Simulation summary

Calculations on Sc4Pd2Ga5 in P2/m with r2SCAN meta-GGA yield a number of 4p electrons per gallium atom in filled states of 2.3 and an occupied Ga 4p band center relative to the Fermi level of -2.82 eV. Calculations on the magnesium palladium copper germanide MgPdCuGe in F-43m with r2SCAN meta-GGA yield a computed bandgap energy of 0.0 eV. Calculations on tristrontium magnesium disilicate (Sr3MgSi2O8) in P-3m1 with r2SCAN shifted to the HSE06 gap yield a long-wavelength index of refraction of 1.72, a high-frequency relative permittivity of 2.97, a refractive index n (λ = 589 nm) of 1.74, a long-wavelength birefringence of 0.034, a Δn(589 nm) of 0.035 and an Abbe value of 63. With r2SCAN meta-GGA, we obtain for Sc5SiSe5 in C2/m a number of 3d electrons per scandium atom in filled states of 1.8, an occupied Sc 3d band center relative to the Fermi level of -3.28 eV, a number of 3p electrons per silicon atom in filled states of 3.4, an occupied Si 3p band center relative to the Fermi level of -2.15 eV, a number of 4p electrons per selenium atom in filled states of 4.7 and an occupied Se 4p band center relative to the Fermi level of -4.02 eV. Calculations on the Ho-Al compound HoAl3 in Pm-3m with r2SCAN meta-GGA yield an average QTAIM atomic volume of Ho of 16.6 Å3 and an average QTAIM atomic volume of Al of 19.5 Å3. With r2SCAN meta-GGA, we obtain for LaNi2SbN in Cmcm a C11 of 188 GPa, a C12 of 86.6 GPa, a C13 of 111 GPa, a C22 of 188 GPa, a C23 of 82.7 GPa and a C33 of 208 GPa. With r2SCAN+U shifted to the HSE06 gap, we obtain for Cr7(PO4)6 in P-1 a long-wavelength index of refraction of 1.83, a high-frequency relative permittivity of 3.35, a refractive index n (λ = 589 nm) of 1.88, a long-wavelength birefringence of 0.043, a Δn(589 nm) of 0.047 and a direct absorption edge (α = 1 μm⁻¹) of 2.67 eV. With r2SCAN meta-GGA, we obtain for the Ni-Au-Zn compound NiAu2Zn5 in I4/mmm a plasma energy ħω_p of 7.19 eV, an rms Fermi velocity ⟨v_F²⟩^(1/2) of 10.7 ×10⁵ m/s, a bulk resistivity × electron mean free path of 10.5 ×10⁻¹⁶ Ω m², a lowest plasma frequency ωp of 5.80 eV, a maximum plasma frequency of 7.79 eV and a best-axis ρλ of 9.00 ×10⁻¹⁶ Ω m². Calculations on the potassium gadolinium zinc sulfide KGdZnS3 in Cmcm with r2SCAN+rVV10 yield a computed bandgap energy of 3.0 eV. Calculations on the 119Sn Mössbauer spectrum of Ba2Pt3InSn4 in P-4m2 with r2SCAN meta-GGA yield a mean isomer shift δ with respect to CaSnO3 or SnO2 of 1.86 mm/s. With r2SCAN+U, we obtain for the calcium uranium oxide Ca2U2O7 in P-1 a magnitude of the U spin magnetic moment with spin-orbit coupling of 0.76 μB and a net spin moment μS from a spin-orbit calculation of 1.86 μB per formula unit. Calculations on La3Mg3Ir2Pd in P-62m with r2SCAN meta-GGA yield a resistivity–mean free path product along the worst axis of 34.7 ×10⁻¹⁶ Ω m².